DFT results

methylated amorphous SiO2 (a model of SiOCH), with 2.8 Si-CH3 and 1.4 OH per nm², BCl3 adsorbed, 1.45 nm² cell, gas at 10 Pa by transition-state theory on optB88-vdW//r²SCAN+rVV10 (remark: not checked against measurements; one patch of a glass that a learned potential made; the slab may have a lower form) -> log10 of the equilibrium fractional coverage by the intact molecule, ignoring reactions (250 °C) -9.2
a-InGaZnO4, O atom (bonded to 3 In and 1 Zn; 3.51 Å from the defect) at an O vacancy (charge 0; the missing O was bonded to 2 In and 1 Zn; nearest metals In at 1.8 Å, In at 1.8 Å, Zn at 2.9 Å, Zn at 3.4 Å and Ga at 3.6 Å) by HSE06 on r²SCAN geometries (remark: such values missed their lab check; a learned potential made the glass) -> quadrupole coupling C_Q of ¹⁷O 1.27 MHz